A silicon monovacancy (V_Si) in 3C-silicon carbide (space group F-43m, no. 216) (3C polytype, charge -1, spin 3/2, about Td symmetry, nucleus: Si with 4 C at 1.88 to 1.89 Å, 4.73 Å from the atom with the most spin, mean of 12 alike) was studied in PBEsol on HSE06 geometries, where its spin-up minus spin-down electron count in the atom's Voronoi cell equals -0.001 electrons. Within DFT-HSE06, a chromium interstitial (Cr_i) in c-silicon (charge +1, spin 5/2, about Td symmetry, nucleus: Si with 4 Si at 2.35 to 2.36 Å, 5.95 Å from the atom with the most spin, mean of 12 alike) is found to have a spin-up minus spin-down electron count in the atom's Voronoi cell of 0.005 electrons, a net s-electron spin within the atom's projector augmented-wave sphere of 0.001 electrons and a p contribution to the site's PAW-sphere spin magnetisation of 0.002 electrons.